DFT results

When Al1 Hf2 Mn3 [R-3m, no. 166] is calculated with r2SCAN meta-GGA, the E$_f$ is -0.28 eV/atom.